At the r²SCAN+D4 level, a nanosheet of BiInSb2Se6 [#8] (1L) (remark: doubtful) shows an ionization potential of 5.61 eV. According to HISS+SOC, a (110) slab of Sr2CdPAs [#36] (12.6 Å thick) has a theoretical VBM–CBM gap of 1.30 eV. According to TM, a neutral Al self-interstitial (Al_{i}) in In2AlTe4 [#121] (28-atom simulation cell, with respect to the elemental phases) (remark: doubtful: it includes the strain energy of another functional's geometry) has a defect formation energy of 1.16 eV. According to MACE-MPA-0 (machine-learned potential), Mn2Bi3 [#167] has a wavenumber of the lowest-lying optical phonon at the Brillouin zone centre (negative if imaginary) of 35.32 cm-1. According to PBEsol, the (111) surface of MoCr [Fd-3m] (13.8 Å film) has a work function φ of 4.31 eV. According to r2SCAN, TiSn3S6Te2 [#156] has a DOS within ~0.4 eV of EF of 0.256 states/eV per atom. According to r2SCAN, a neutral vacancy on the Sc sublattice (VSc) in ScTaRuIr [#216] (32-atom simulation cell, with respect to the elemental phases) has a defect formation energy of 2.13 eV. At the r²SCAN+rVV10 level, a nanosheet of SnCl2 (tin dichloride) [#12] (1L) shows an electron band mass of 0.57 mₑ. At the DD-r²SCANH level, a neutral Rb vacancy (6-fold site) in Rb3CrH6 [Fm-3m] (40-atom cell) shows a theoretical energy gap between occupied and unoccupied states of 2.416 eV, a total magnetic moment per cell of 11 Bohr magnetons and a highest spin moment of any atom of 3.122 Bohr magnetons. According to HISS, a (100) slab of Sn4PSe3 [#139] (5.8 Å thick) has a work function φ of 4.73 eV. At the r2SCAN level, a Mg atom occupying a Ti lattice site (MgTi) (6-fold site) in epsilon-titanium(II) oxide (1 out of 18) shows a cell parameter a of 4.990 Å, a length of lattice vector c of 2.857 Å, a mean distance between the dopant and its 6 nearest neighbours of 2.094 Å and a relative change in volume per atom of 0.091 %. According to PBEsol+D3, a (100) slab of ordered Cs0.5Li0.5Cl [#129] (12.1 Å thick) has an ionization potential of 6.15 eV. According to r²SCAN0, MgZn5S3Se3 [Cm] has a theoretical max. energy gap near EF of 3.969 eV and a theoretical energy gap between occupied and unoccupied states of 3.969 eV. At the r²SCAN+D3(BJ) level, the (010) surface of BaZnO2 [Pna21] (3.7 Å film) shows a surface energy σ of 0.62 J/m2. At the optB88-vdW level, Pt substituting for Au in Ca4AuGa3 [Pmm2] (1 in 4) (remark: doubtful: it includes the strain energy of another functional's geometry) shows a substitutional energy of -0.45 eV. At the r2SCAN level, neutral antisite W on the Na sublattice (WNa) in KNaWO2F4 [#129] (36-atom host supercell) shows a theoretical energy gap between occupied and unoccupied states of 0.398 eV. At the PBEsol level, a neutral Al vacancy (next to 6 Al and 6 Mo) in Nb3Mo3Al2C4 [P3m1] (48-atom cell) shows a DOS within ~0.4 eV of EF of 0.470 states/eV per atom. According to HSE06, a Ni atom occupying a Fe lattice site (NiFe) (12-fold site) in Fe5GaP [#123] (1 out of 20) has a substitutional energy of -0.27 eV. At the HISS level, a (101) slab of Sc5PtNi4 [#123] (9.3 Å thick) shows a DOS within ~0.2 eV of EF of 0.498 states/eV per atom. At the r2SCAN level, Sn4Ge4SeSTe6 [Pm] (remark: doubtful: it includes the strain energy of another functional's geometry) shows an enthalpy of formation of -0.15 eV per atom. According to PBEsol+D3(BJ), a nanosheet of CdCl2 (cadmium dichloride) [#166] (3-layer) (remark: doubtful) has a mh* (harmonic average over directions) of 4.948 mₑ. At the HSE06 level, a (101) slab of CaPd2Au4 [#139] (8.4 Å thick) (remark: doubtful) shows a DOS within ~0.2 eV of EF of 0.231 states/eV per atom. At the LDA level, a neutral Hf vacancy (next to 4 Ge) in Hf3Ge [P1] (32-atom cell) shows a DOS within ~0.4 eV of EF of 0.929 states/eV per atom. According to LDA, a (110) slab of Mg4GaSn5 [#123] (9.4 Å thick) has a work function φ of 4.20 eV.